DFT-r2SCAN run on CdCa2P2 [#36] finished: maximum phonon frequency = 341 cm-1, maximum ω_LO(Γ) = 341 cm-1, arithmetic mean of the phonon frequencies = 181 cm-1, Debye temperature from the mean phonon frequency = 347 K, largest gap in the vibrational density of states (VDOS) = 0 cm-1, zero-point energy = 33.7 meV per atom
DFT-r2SCAN run on D03 Fe3Co [Fm-3m] finished: maximum phonon frequency = 322 cm-1, arithmetic mean of the phonon frequencies = 233 cm-1, Debye temperature from the mean phonon frequency = 448 K, largest gap in the vibrational density of states (VDOS) = 0 cm-1, zero-point energy = 43.4 meV per atom, specific isochoric heat capacity c_v at T = 298 K = 0.395 J/(g K)
DFT-r2SCAN run on UCr2Na2S6 [#12] (remark: has imaginary modes; may be too low, without LO-TO splitting) finished: maximum phonon frequency = 349 cm-1
r²SCAN+rVV10 run on C4H8CuN2O6 [P21/c] finished: maximum phonon frequency = 3471 cm-1, maximum ω_LO(Γ) = 3471 cm-1, arithmetic mean of the phonon frequencies = 1018 cm-1, Debye temperature from the mean phonon frequency = 1953 K, largest gap in the vibrational density of states (VDOS) = 1236 cm-1, zero-point energy = 189.3 meV per atom
DFT-r2SCAN run on L12 Ni3Fe [#221] finished: maximum phonon frequency = 308 cm-1, arithmetic mean of the phonon frequencies = 212 cm-1, Debye temperature from the mean phonon frequency = 407 K, largest gap in the vibrational density of states (VDOS) = 0 cm-1, zero-point energy = 39.4 meV per atom, specific isochoric heat capacity c_v at T = 298 K = 0.393 J/(g K); vs expt.: Ni3Fe (phase not stated): Debye temperature = 400 K (calorimetric, approximate value, specific heat)
DFT-r2SCAN run on RuGa2Sr6O12 [#12] (remark: may be too low, without LO-TO splitting) finished: maximum phonon frequency = 757 cm-1
r²SCAN+rVV10 run on MnMgBaTe3 [#63] finished: maximum phonon frequency = 243 cm-1, maximum ω_LO(Γ) = 243 cm-1, arithmetic mean of the phonon frequencies = 112 cm-1, Debye temperature from the mean phonon frequency = 215 K, largest gap in the vibrational density of states (VDOS) = 7 cm-1, zero-point energy = 20.9 meV per atom
r²SCAN+rVV10 run on GaGeAsSe [#156] finished: maximum phonon frequency = 318 cm-1, maximum ω_LO(Γ) = 318 cm-1, arithmetic mean of the phonon frequencies = 171 cm-1, Debye temperature from the mean phonon frequency = 329 K, largest gap in the vibrational density of states (VDOS) = 36 cm-1, zero-point energy = 31.9 meV per atom